DFT results

- hexagonal GaN, complex of a Ca-for-Ga substitution and a vacancy on the N sublattice (Ca_Ga–V_N), charge +1, spin 1/2, about Cs symmetry, nucleus: Ga with 4 N at 1.93 to 2.03 Å, 6.27 Å from the atom with the most spin: r2SCAN on HSE06 geometries (remark: rough, as it's sensitive to the k-mesh; the isotropic part lacks core polarization; in a test radical the isotropic part was over 25% off the all-electron value) A_iso(⁶⁹Ga) 15.4 MHz, ⁶⁹Ga anisotropic hyperfine parameter b (A∥ = a + 2b) 1.08 MHz
- reaction cyclo[C(CH2CH3)CH2CH2CH2CH]* → cyclo[C(CH2CH3)CH2CH2CHCH]* + H* on Al-terminated Ni2Al3(10-11): harmonic transition-state theory on r2SCAN+rVV10//rev-vdW-DF2 (remark: the same calculation in rev-vdW-DF2 missed its lab check on barriers) 200 °C forward rate constant, log10(k/s⁻¹) 3.6, 300 °C forward rate constant, log10(k/s⁻¹) 5.3, 400 °C forward rate constant, log10(k/s⁻¹) 6.5, common logarithm of the rate constant of the back reaction in s⁻¹ per site, at 300 °C and unit coverages 3.8, log10 of the reactive sticking coefficient at 300 °C 0.0
- wurtzite ZnO with Be on 8.33% of the cation sites, (0001) film at -1% biaxial strain, one quasi-random Zn44Be4O48 cell, uniform polarization reversal through the layered hexagonal structure: PBEsol (remark: the same calculation in r2SCAN+rVV10 missed its lab check; real films switch at far lower fields) intrinsic E_c from the steepest slope of the path (forward) 34.6 MV/cm, intrinsic E_c from the steepest slope of the path (backward) 35.2 MV/cm
- fluorinated bixbyite In2O3(111) with 3.4 F/nm², ligand transfer F* + SiCl2(CH3)2 → Cl* + SiFCl(CH3)2, which hands Cl to a top In atom (originally bonded to 3 O and 3 F), 1.78 nm² cell: transition-state theory on rev-vdW-DF2//r2SCAN+rVV10 (remark: r2SCAN+rVV10 missed its lab check on barriers; the reagent may bind far more strongly at the surface's O) log10 k_ads→TS (s⁻¹) at 150 °C, adsorbed state as reactant 1.3, log10 k_ads→TS (s⁻¹) at 250 °C, adsorbed state as reactant 3.2, log10 k_ads→TS (s⁻¹) at 350 °C, adsorbed state as reactant 4.5
- cubic Ni (Fm-3m), Br interstitial (Br_i), ferromagnetic, most stable site, Br next to 6 Ni, host Ni displaced off the lattice sites, Br taken from HBr with release of H2: RPBE (remark: not checked against measurements; the small cell strains the interstitial, raising its energy) E_sol (no ZPE) 6.71 eV, E_sol (with ZPE) 6.73 eV
- the reaction Mo(CH2CHCH2)Cp(CO)2* + O* → Mo(cyclo[CCHCHCHCH])(CH2CHCH2)(CO)2* + OH* on Mo(110) precovered with 9.1 O per nm², 1.75 nm² cell: harmonic transition-state theory on rev-vdW-DF2 (remark: this method missed its lab check on clean surfaces' barriers; may be too fast, as any rise to the separated fragments isn't counted) lg(k_f/s⁻¹) at 200 °C, site-normalised, unit coverages -6.6, lg(k_f/s⁻¹) at 300 °C, site-normalised, unit coverages -3.4, lg(k_f/s⁻¹) at 400 °C, site-normalised, unit coverages -1.1
- SiH3–NHSiH3 + H3PO4 reaction in water (Si–N cleavage, cluster model of H-rich nitride or polysilazane), 3 further explicit waters, etchant at 1 mol/L, associative path: LC-ωPBE-D3(BJ)/SMD//B3LYP-D4 (remark: this method missed its lab check; no saddle was found, so a constrained structure stands in for it) ΔG_TS1 relative to the sum of the isolated reactants (Si–O bond making, T = 25 °C) 53.6 kJ mol⁻¹
- pristine MgO(100), surface Mg atom (bonded to 5 O, and to B of the adsorbate; level with the adsorbate-free surface's top heavy atom; one of 2 alike) beside reacted B2H6 (rearranged), coverage 0.71 per nm²: r2SCAN ΔSCF on r2SCAN+rVV10 geometries (remark: its lab check passed, but had no case like this; other products may be lower) Mg 2p3/2 core-level shift with respect to the substrate line 0.77 eV, initial-state term of ΔE_B(Mg 2p3/2) relative to the substrate line 0.58 eV, relaxation contribution to the Mg 2p3/2 chemical shift with respect to the substrate peak 0.19 eV
- α-PdCl2(110), reaction PdH2* → Pd vacancy + PdH2(g) at a top Pd atom (originally bonded to 4 Cl), 1.55 nm² cell: RPBE//r2SCAN+rVV10 (remark: not checked against measurements; a state may be metastable) etch product desorption energy 1.98 eV
- Hf(NH2)(HF)F3 adsorbed on the Hf/N-terminated HfN(100) surface: rev-vdW-DF2 (remark: some starts fell apart, so it may be short-lived) Bader charge on the adsorbate (net) -0.65 e, ΔΦ_ads at an area of 1.03 nm² per adsorbate -0.07 eV, wavenumber of the stiffest harmonic adsorbate mode 3428 cm^-1
- adsorbate-free Pd(111) surface, ordered monolayer of the amine C6H7N (R-NH2 → RNH2*, R = phenyl): rev-vdW-DF2 (remark: not checked against measurements; r2SCAN+rVV10's magnetism here may be an artefact; a small difference, which magnifies errors; at one density or more, not every molecule is bonded to the surface; at one density or more, without spin, though the layer may be magnetic) energy change per molecule added on taking the packing density from 4.36 to 5.09 per nm² (negative if energy is released) -0.3 eV
- Rh(acac) + H → Rh + Hacac, all species adsorbed, on Rh(100), Hacac: acetylacetone (enol), acac: acetylacetonate: RPBE//rev-vdW-DF2 (remark: this method puts whole depositions too far uphill) surface reaction energy ΔE, each adsorbate in its own cell -0.04 eV
- OH-terminated α-cristobalite SiO2(101) with 4.9 single Si-OH groups per nm², band of the antisymmetric C-H stretch of CH3 bonded to Ga (4 modes per cell) at the reacting site after the step O-SiMe3* + GaMe3 → O-GaMe2* + SiMe4 (earlier: SiMe3(NMe2) binds at O-H and loses NMe2 as HNMe2), 1.6 nm² cell: PBEsol (remark: the product may have lower forms) average bond length for the stretching mode 1.102 Å
- the aqueous conversion of [RuO2(C2O4)(H2O)] (trigonal bipyramidal, triplet, ligand bound by 2 carboxyl O) to [RuO(C2O4)(OH)2] (square pyramidal, singlet, ligand bound by 2 carboxyl O), balanced by liquid water; ligand, in any protonation state: oxalate: ωB97M-V/SMD//B3LYP-D4 with no outer waters (remark: not checked against measurements) Gibbs energy change under standard-state conditions at 25 °C -8.9 kJ mol⁻¹
- individual Fe atom on the (110) surface of Cu: transition-state theory on PBEsol with r2SCAN+rVV10's prefactor (remark: the same calculation in r2SCAN+rVV10 missed its lab check on barriers; the adatom is metastable, as it's lower once it enters or rearranges the surface) hopping rate per path in the second easiest direction at 25 °C 4.4e-16 s⁻¹, hopping rate per path in the second easiest direction at 100 °C 2e-10 s⁻¹, hopping rate per path in the second easiest direction at 250 °C 0.00053 s⁻¹, hopping rate per path in the second easiest direction at 400 °C 2.0 s⁻¹
- near-interface Mg_Ga in an a-Al2O3/a-InGaZnO4 stack, 0.2 Å into the amorphous InGaZnO4 from interface 2, at a site bonded to 5 O: r2SCAN (remark: one site in one model; involves a charge at which the stack's own anions bond to each other; the same calculation in HSE06 missed its lab check) U_eff = E(q+1) + E(q−1) − 2E(q) at q = 0 0.10 eV
- HfZrO4 (Pc), Y on Hf's site next to Y on Zr's site, polar orthorhombic phase, Hf and Zr in alternate (001) planes, charge -1, spin 1/2, about C1 symmetry, nucleus: Hf with 7 O at 2.05 to 2.21 Å, 2.16 Å from the atom with the most spin: PBEsol on HSE06 geometries (remark: this charge is never the stable one; the isotropic part lacks core polarization) isotropic component of the ¹⁷⁷Hf hyperfine tensor -15.3 MHz, axial part (A∥ − A_iso)/2 of the ¹⁷⁷Hf hyperfine tensor 0.45 MHz
- amorphous indium gallium zinc oxide with an atomic ratio of In:Ga:Zn = 2:3:1, Ga atom (bonded to 5 O at 1.89 to 2.01 Å), defect-free, quenched sample 6: r2SCAN (remark: such values missed their lab check; a learned potential made the glass) nuclear quadrupole coupling constant C_Q of ⁷¹Ga -5.9 MHz, EFG asymmetry parameter η 0.67
- initial complex formed between W(CH3O)2Br3 and CH3OH in the gas phase before protolytic cleavage to W(CH3O)3Br2 and HBr, doublet: r2SCAN-D4//ωB97X-D3(BJ) (remark: not checked against measurements; strong spin-orbit coupling is left out) relative enthalpy at 298 K (vs. separated reactants) -95.0 kJ mol⁻¹
- non-crystalline In-Ga oxide of metal composition In:Ga = 1:2, O atom (bonded to 3 In; 2.92 Å from the defect) at an O vacancy holding one H (charge +1; as H on metal; the missing O was bonded to 3 Ga; nearest metals Ga at 1.7 Å, Ga at 1.9 Å, Ga at 2.2 Å, In at 3.2 Å and Ga at 3.7 Å): HSE06 on r2SCAN geometries (remark: such values missed their lab check; a learned potential made the glass; includes a lasting rearrangement of the glass) NQCC C_Q for ¹⁷O 5.72 MHz
- AlH3Cl on Al-terminated NiAl(100): r2SCAN+rVV10//rev-vdW-DF2 (remark: the same calculation in rev-vdW-DF2 missed its lab check) E_f [reference phases: Al(s), HCl(g), H2(g)] -3.71 eV
- baddeleyite-type HfO2, complex of a Nb-for-Hf substitution and a Si-for-Hf substitution (Nb_Hf–Si_Hf), in its lowest form at each charge: r2SCAN (remark: the supercell may bias an open shell's anisotropy; not checked against measurements) slope of the defect formation energy versus biaxial strain in the (001) plane (tensile positive) for charge state 0 109 meV/%, dE_f/dε (uniaxial stress ∥ [100], tensile ε > 0, q = 0) -44 meV/%
- c-Si, complex of substitutional Zn and the Co interstitial (Zn_Si–Co_i), charge 0, spin 1/2, about Cs symmetry, nucleus: Zn with 4 Si at 2.29 to 2.60 Å and 1 Co at 2.40 Å, part of the defect, 2.4 Å from the atom with the most spin: DD-PBE0 on HSE06 geometries (remark: the ground state is unsure; may be spin-contaminated; the isotropic part lacks core polarization) a_iso(⁶⁷Zn) -6.69 MHz, b(⁶⁷Zn) (hyperfine convention A∥ = a + 2b) -4.97 MHz
- molybdenite (MoS2) (P63/mmc), complex of a C-for-S substitution and a Re-for-Mo substitution (C_S–Re_Mo), 2H polytype, at the measured lattice, charge +1, Cs symmetry: PBEsol d(C–Re) at the defect 2.003 Å